{"formula": "low-density amorphous InGaZnO4 (4.75 g/cm³)", "case": "O atom (bonded to 2 In and 1 Ga; 2.96 Å from the defect) at an O vacancy holding one H (charge +1; as H on metal; the missing O was bonded to 2 In and 1 Zn; nearest metals In at 2.1 Å, Zn at 2.5 Å, In at 2.6 Å, Zn at 2.9 Å and Zn at 3.7 Å)", "xc": "LAK on r2SCAN geometries", "remark": "such values missed their lab check; a learned potential made the glass", "¹⁷O quadrupolar coupling constant C_Q [MHz]": 5.79}